- bismuth telluride (R3̄m), 2D sheet, 1 ML: LDA CBM depth below vacuum 4.6 eV; vs measured: Bi2Te3 (R-3m): electron affinity = 5.2 eV
- 4H-SiC (P63mc), (10-10) surface, 8.0 Å film, hydrogen-capped: PBE CBM depth below vacuum 2.3 eV
- ordered SnS₁.₄Se₀.₆ (Cm), 2D sheet, 2 monolayers: PBE+D3(BJ) (remark: doubtful) CBM depth below vacuum 5.3 eV
- InAl₂BP₄ (112̄0) surface (P3m1), thickness t = 7.5 Å: PBEsol CBM depth below vacuum 4.0 eV
- chalcopyrite In₀.₅Ga₀.₅P (110) surface, thickness t = 6.0 Å: PBE CBM depth below vacuum 4.7 eV
- Ge₃Sb₆Se₂STe₉, 2D sheet: PBE (remark: doubtful) CBM depth below vacuum 4.7 eV
- ordered ZnS₀.₅Se₀.₅ (112̄0) surface (P3m1), thickness t = 9.6 Å: LDA CBM depth below vacuum 3.8 eV
- lead selenide (Cmcm), 2D sheet, 2 monolayers: LDA CBM depth below vacuum 3.8 eV; vs measured: PbSe (Fm-3m): electron affinity = 4.2 eV
- gallium phosphide, (110) surface slab, around 10 Å in thickness: rev-vdW-DF2 CBM depth below vacuum 4.6 eV
- zincblende cadmium oxide (110) surface, thickness t = 5.4 Å: r2SCAN CBM depth below vacuum 4.6 eV
- diamond cubic Si (Fd-3m), (111) surface, 15.7 Å film, hydrogen-capped: PBEsol CBM depth below vacuum 3.9 eV
- WSSe, 2D sheet: r2SCAN+D3(BJ)-ATM (remark: doubtful) CBM depth below vacuum 3.4 eV
- CdBr2, In substituting for Cd in a sheet, 1 in 12: PBE CBM depth below vacuum 5.1 eV
- ordered PbSe₀.₅Te₀.₅ (112̄0) surface (R3̄m), thickness t = 4.5 Å: PBE CBM depth below vacuum 3.5 eV
- Ga2NAs (P3m1), (11-20) surface, 7.3 Å film: RPBE CBM depth below vacuum 4.3 eV
- boron nitride (P6̄m2), 2D sheet, 4 monolayers: HSE06@PBE (remark: doubtful) CBM depth below vacuum 1.0 eV; vs measured: BN (cubic, F-43m): electron affinity = -0.3 eV